formula, space group, system, method, remark, result
InAlP2, P-4m2, Pb on Al's site, HSE, "spin-orbit coupling matters here, and is left out; this method missed its lab check", (+1/0) CTL above the VBM 1.46 eV; (+1/0) CTL below the CBM 0.81 eV; (0/-1) CTL above the VBM 1.80 eV; (0/-1) CTL below the CBM 0.46 eV
wurtzite zinc monoxide, P6₃mc, "Cu–vacancy complex (Cu_Zn–V_O), μ_tot(q = 0) = 1 μB, μ_tot(q = -1) = 0 μB", HSE, one charge is never the lowest (negative U), (0/-1) CTL above the VBM 1.83 eV; (0/-1) CTL below the CBM 0.72 eV
rhombohedral lead zirconate titanate 50/50, R3m, Mn dopant on a Zr site (Mn_Zr), G₀W₀@r2SCAN + r2SCAN relaxation energies, not converged with the cell's size; less sure for a partly filled d or f shell; a charge may not be stable; the host's gap is unsure; a doubtful quasiparticle; not checked against measurements, (+3/+2) CTL above the VBM 0.49 eV
adjacent substitutional niobium (on the molybdenum site) and chlorine (on the sulfur site) in free-standing monolayer 2H-MoS₂, -, -, HSE, such values missed their lab check, (+1/0) CTL above the VBM -0.21 eV; (+1/0) CTL below the CBM 2.43 eV; charge-state transition energy E(+1/0) on the absolute vacuum scale -6.59 eV; (0/-1) CTL above the VBM 2.31 eV; (0/-1) CTL below the CBM -0.08 eV; charge-state transition energy E(0/-1) on the absolute vacuum scale -4.07 eV